r2SCAN run on CoGe2 (Cmce), -0.75% biaxial strain in the (001) plane finished: maximum distance from Ge to its first-shell neighbors = 2.998 angstrom, relative change in the (001) interplanar spacing = 0.485 %
r2SCAN run on ordered Sn0.5Ge0.5 (Imm2) finished: maximum distance from Ge to its first-shell neighbors = 2.675 angstrom
r2SCAN run on Cu2GeS2Se (Imm2), -0.5% biaxial strain in the (001) plane finished: maximum distance from Ge to its first-shell neighbors = 2.460 angstrom, relative change in the (001) interplanar spacing = 0.591 %
HSE06+D3 run on SiGeCl4 (Pmn21), +1% biaxial strain in the (100) plane finished: maximum distance from Ge to its first-shell neighbors = 2.408 angstrom, relative change in the (100) interplanar spacing = -0.128 %
r2SCAN run on SnPbGe2Si8 (P1), +2.4% biaxial strain in the (010) plane finished: maximum distance from Ge to its first-shell neighbors = 2.751 angstrom, relative change in the (010) interplanar spacing = -1.237 %
r2SCAN run on Sr6SiGeO2 (Imm2), at 0.5 GPa finished: maximum distance from Ge to its first-shell neighbors = 3.969 angstrom, volume strain εV = -0.965 %
r²SCAN+D3(BJ) run on ordered GeS0.5Se1.5 (Cm), -3.6% biaxial strain in the (001) plane finished: maximum distance from Ge to its first-shell neighbors = 2.353 angstrom, relative change in the (001) interplanar spacing = 1.347 %
r2SCAN run on Si4C3Ge (Pmm2), at 6 GPa finished: maximum distance from Ge to its first-shell neighbors = 2.323 angstrom, volume strain εV = -3.280 %